Q: What does r²SCAN give for a neutral native oxygen interstitial in BaYCuNiO5 (P4mm, No. 99) (periodic cell with 36 atoms)?
A: The density of states within about 0.4 eV of the Fermi level is 0.285 states/eV per atom.

Task: estimate the GGA-PBEsol result for Ta substituting for Sc (site 3 of 3) in Sc5ZrRu6 (C2/m) (1 in 10).
Answer: density of states within about 0.4 eV of the Fermi level 0.699 states/eV per atom